{"compound": "clean Cu(111) compared with amorphous Al2O3 with an OH density of 7.2 nm⁻²", "system": "initial uptake of isopropoxodimethylaluminium after the inhibitor acetic acid (100 Pa; a full layer wherever it stays), p_precursor = 10 Pa", "method": "transition-state theory on rev-vdW-DF2//r²SCAN+rVV10 (no better than guessing on published processes)", "remark": "this method missed its lab check on sticking probabilities; first steps on ideal surfaces, not a film's selectivity; one patch of a glass that a learned potential made; the limits are for a further step that takes 1 s or no time; the slab has a lower form; this approach missed its lab check on selectivity; uptake on Al2O3 may be too low; uptake on Cu(111) is rough", "lower bound on log10 of the ratio of uptake rates, Cu(111) to Al2O3, at 150 °C": 15.4, "lower bound on log10 of the ratio of uptake rates, Cu(111) to Al2O3, at 250 °C": 13.2, "lower bound on log10 of the ratio of uptake rates, Cu(111) to Al2O3, at 350 °C": 17.8, "maximum log10 ratio of uptake rates, Cu(111) over Al2O3, at 150 °C (upper bound)": 17.8, "maximum log10 ratio of uptake rates, Cu(111) over Al2O3, at 250 °C (upper bound)": 15.1, "maximum log10 ratio of uptake rates, Cu(111) over Al2O3, at 350 °C (upper bound)": 20.9}